First-principles data

amorphous InGaZnO4 with a low mass density of 5.53 g cm⁻³, Ga atom (bonded to 4 O; 3.74 Å from the defect) at interstitial H (charge -1; as a hydroxyl; nearest metals In at 2.6 Å, In at 2.7 Å, In at 2.9 Å, Ga at 3.1 Å and In at 3.3 Å) / LAK on r2SCAN geometries (remark: such values missed their lab check; a learned potential made the glass; metals trap two of the electrons, and in HSE06 such forms are almost never as stable as charge +1) / quadrupole coupling C_Q of ⁷¹Ga: -23.0 MHz
a-Ga2O3, Ga atom (bonded to 5 O at 1.86 to 2.04 Å), quenched structure 4, no defects / r2SCAN meta-GGA (remark: such values missed their lab check; a learned potential made the glass) / quadrupole coupling C_Q of ⁷¹Ga: -16.9 MHz / field-gradient asymmetry η: 0.63